DFT results

crystal  symmetry  theory  splitting between the top valence band and the next same-spin band [eV]
AgCoF<sub>4</sub>  #65  r2SCAN+U  0.00